First-principles data

HSEsol gives the (10-11) face of ilmenite-type ZnGeO₃ (film thickness 4.1 Å) (remark: doubtful: it includes the strain energy of another functional's geometry) a surface energy γ of 0.98 J/m².

PBEsol gives the (110) face of Mn₂Au₃Al [P4mm, No. 99] (film thickness 4.8 Å) a vacuum work function of 4.76 eV.

HISS predicts that Sc3FeC4 [Immm] has a N(E) within ~0.2 eV of EF of 0.141 states/eV per atom, a spin polarization P close to the Fermi level of -11.50 % and a largest on-site spin moment of 2.311 Bohr magnetons.

r2SCAN gives Hf(Ti) in TiFe₃C [Pm-3m, No. 221] (1 of 8 replaced) a cell parameter a of 3.724 Å, an average bond length at the dopant site (12 nearest neighbors) of 2.674 Å and a change in cell volume per atom of 0.805 %.

PBEsol gives Cu2HgGeS2Se2 [P1] a calculated band gap of 0.00 eV.

r2SCAN gives the (100) face of Zr₂AuAg [I4/mmm, No. 139] (film thickness 10.6 Å) a mean nearest-neighbour distance of 2.927 Å, a separation of the film's two opposite outermost atomic planes of 8.524 Å and a shortest interatomic distance of 2.879 Å.

MACE-MPA-0 (machine-learned potential) gives the (010) face of Pb₂SnS₃ [Pmmn, No. 59] (film thickness 12.4 Å) a surface energy γ of 0.15 J/m².

PBEsol predicts that the (110) face of Al₂CO [I-42d, No. 122] (film thickness 9.4 Å) has an electron affinity (EA) of 3.91 eV.